Simulation summary

At the PBEsol level, Ba1 O6 Sr1 Ti1 Zr1 (space group F-43m) (+1.5% uniaxial strain along [001]) shows a conduction-band effective mass of 0.59 m_e.

At the rev-vdW-DF2 level, Cl1 O1 Sc1 (space group Pmmn) (remark: doubtful) shows a conduction-band effective mass of 1.79 m_e.

At the PBEsol level, Al2 Lu1 O6 Y1 (space group P-3m1) (+2% uniaxial strain along [1-100]) shows a conduction-band effective mass of 0.38 m_e.

At the r2SCAN level, Cs1 P1 Zn1 (space group P-6m2) (remark: doubtful) shows a conduction-band effective mass of 0.22 m_e.

At the rev-vdW-DF2 level, Cl2 O2 Pb2 Zn1 (space group C2/m) shows a conduction-band effective mass of 0.47 m_e.

According to r2SCAN, Cd5 Hg2 S7 (space group I-4m2) has a conduction-band effective mass of 0.12 m_e.

At the r2SCAN level, CsH (space group Pm-3m) (+3% biaxial strain in the (111) plane, other dimensions held) (remark: doubtful) shows a conduction-band effective mass of 0.40 m_e.

At the rVV10 level, C16H10ZnN4S4 (space group C2) (+2% biaxial strain in the (010) plane, other dimensions held) (remark: doubtful) shows a conduction-band effective mass of 3.31 m_e.